compound  space group  case  theory  remark  defect formation energy [eV]
CsRbS2  Imm2  neutral Rb vacancy, 32-atom cell, from the pure elements  MACE-MPA-0 (machine-learned potential)  -  1.59
AlAs5Ga4  Cm  neutral arsenic monovacancy (site 3 of 5), 30-atom cell, from the pure elements  PET-MAD-S 1.6 (machine-learned potential)  -  3.64
LaMg2Si2  P4/mmm  neutral silicon self-interstitial, 40-atom cell, from the pure elements  optB88-vdW  doubtful: it includes the strain energy of another functional's geometry  2.74
Pt3Sn4  R-3m  neutral tin monovacancy (6-fold site), 28-atom cell, Sn-rich  HSE06  doubtful: it includes the strain energy of another functional's geometry  2.52
Ti7TaC4  R3m  neutral C vacancy (next to 6 Ti), 24-atom cell, from the pure elements  PBEsol  -  2.98
CuPd2Sn  P4/mmm  neutral antisite tin on the copper sublattice, 32-atom cell, from the pure elements  r²SCAN+D3(BJ)-ATM  doubtful  0.85
AlGa2LaMg  I-4m2  neutral gallium monovacancy, 25-atom cell, from the pure elements  r²SCAN+SOC  doubtful: it includes the strain energy of another functional's geometry  1.06
N2TiW  P3m1  neutral antisite titanium on the tungsten sublattice (site 1 of 2), 32-atom cell, from the pure elements  HSE06  doubtful: it includes the strain energy of another functional's geometry  -2.54
C3CrTaTi  Cm  neutral tantalum monovacancy (site 2 of 2), 24-atom cell, from the pure elements  LDA  doubtful: it includes the strain energy of another functional's geometry  6.02
Pb8S7Se  Cmmm  neutral antisite selenium on the sulfur sublattice (site 3 of 3), 32-atom cell, from the pure elements  PBEsol  -  0.10
PdAgS4  P2/c  neutral Pd vacancy, 24-atom cell, from the pure elements  HSE06  doubtful: it includes the strain energy of another functional's geometry  2.39
Cd6SSe3Te2  Pm  neutral Cd vacancy (site 5 of 6), 24-atom cell, from the pure elements  MACE-MPA-0+D3(BJ) (machine-learned potential)  -  2.29
BeTi  Pm-3m  neutral antisite titanium on the beryllium sublattice, 64-atom cell, Be-rich  r²SCAN+D3(BJ)-ATM  -  2.08
Cu9GeZn2  P4/mmm  neutral antisite germanium on the copper sublattice (site 3 of 4), 48-atom cell, from the pure elements  PBEsol  -  0.29
CrFe4Rh  F-43m  neutral antisite rhodium on the chromium sublattice, 24-atom cell, from the pure elements  MACE-MPA-0 (machine-learned potential)  -  -0.09
Ba3N3Ru  P63/m  neutral nitrogen self-interstitial, 28-atom cell, from the pure elements  r²SCAN+SOC  doubtful: it includes the strain energy of another functional's geometry  -0.39
gamma-Ni31Si12  -  neutral nickel monovacancy (site 8 of 8), 43-atom cell, Si-rich  PET-OMat-S (machine-learned potential)  -  0.41
AlGa3N3P  P3m1  neutral nitrogen monovacancy (site 2 of 6), 48-atom cell, from the pure elements  r²SCAN+D4  -  6.14
Ga3NP2  I-4m2  neutral antisite nitrogen on the phosphorus sublattice, 30-atom cell, from the pure elements  PET-OMat-S (machine-learned potential)  -  0.25
Ba3OSn  Imma  neutral barium monovacancy (12-fold site), 30-atom cell, from the pure elements  LDA  doubtful: it includes the strain energy of another functional's geometry  2.11
Zr3Ti4As4  Immm  neutral Zr interstitial, 33-atom cell, from the pure elements  r2SCAN  -  2.82
F6HSnTl  P1  neutral thallium monovacancy, 36-atom cell, from the pure elements  SevenNet-0 (machine-learned potential)  -  2.97
BRh6Sc2  Fm-3m  neutral scandium monovacancy, 36-atom cell, from the pure elements  SCAN+rVV10  doubtful: it includes the strain energy of another functional's geometry  6.23
Zn6S3SeTe2  Cm  neutral Zn vacancy (site 3 of 6), 24-atom cell, from the pure elements  PET-OMat-S (machine-learned potential)  -  2.72